Computed values

Within DFT (r2SCAN), a Ga atom (bonded to 5 O; to 4 O without the defect; 2.37 Å from the defect) at interstitial H (charge -1; as a hydroxyl; nearest metals Ga at 2.4 Å, In at 2.6 Å, Ga at 2.7 Å, Ga at 2.9 Å and Zn at 3.1 Å) in a-InGaZnO4 model prepared by cooling at 3 K/ps (remark: not checked against measurements; a learned potential made the glass; metals trap two of the electrons, and in HSE06 such forms are almost never as stable as charge +1; without the cell's charged background, about 0.2 eV higher per unit of positive charge; with the core hole its sign may differ) is found to have a Ga 1s binding energy shift without final-state effects, relative to the Ga average in the defect-free film of -0.01 eV and an initial-state ΔBE(Ga 1s) vs. the same atom without the defect of -0.20 eV.